DFT results

tetragonal YAu2Si2 (I4/mmm, no. 139), neutral native Au interstitial, 25-atom cell, from the pure elements / DFT-r2SCAN / defect formation energy: 2.38 eV
monoclinic Hf2TiCu4Si4 (C2/m, no. 12), neutral Cu on the Si site (next to 2 Cu, 4 Hf, 1 Si and 2 Ti), 33-atom cell, from the pure elements / DFT-PBEsol / defect formation energy: 1.09 eV